Computed values

Ir4AgCu (Amm2), +2.4% uniaxial strain along [010]; MACE-MPA-0 (machine-learned potential); strain energy: 4.098 meV/atom; σ (uniaxial, tension positive): 3.505 GPa
Ta2Au3 (I4/mmm); PET-MAD-S 1.6 (machine-learned potential); minimum optical phonon frequency ω$_{min}$ at the Γ point (imaginary modes negative): 54.45 cm-1